First-principles data

Crystal & System & Method & Remark & Calculated shift in bandgap energy from the undoped to the doped crystal (host-like band edges) [eV] \\
\hline
cubic In$_{2}$O$_{3}$ (space group Ia-3) in which Br replaces 1.04% of the O atoms (4.8×10²⁰ cm⁻³) & periodic dopants in charge state q = 0, undoped lattice parameters from r2SCAN, w/o SOC & TASK on r2SCAN geometries & the same calculation in HSE06 missed its lab check & -0.020 \\